r2SCAN+rVV10 predicts that orthorhombic Y4InTe2 (Cmcm) has a plasma frequency of 2.02 eV, a rms Fermi velocity of 2.88 ×10⁵ m/s, a resistivity times mean free path of 36.7 ×10⁻¹⁶ Ω m², a lowest plasma frequency of 1.45 eV, a highest plasma frequency of 2.46 eV and a resistivity times mean free path along best axis of 25.9 ×10⁻¹⁶ Ω m². r²SCAN gives RbNa2H3 (Immm) a mean Bader basin volume (Rb) of 30.1 Å³, a mean Bader basin volume (Na) of 10.5 Å³ and a mean Bader basin volume (H) of 19.6 Å³.